Simulation summary

At the r2SCAN level, AuGaS₂ (#43) shows a distance to the next valence band of 0.06 eV.
According to r2SCAN+rVV10, Pr₅C₂Br₉ (#14) has a distance to the next valence band of 0.00 eV.
According to r2SCAN, Rb₃Sc(BO₃)₂ (#164) has a distance to the next valence band of 0.30 eV.
According to r2SCAN, Rb₂Sr₂UO₆ (#12) has a distance to the next valence band of 0.00 eV.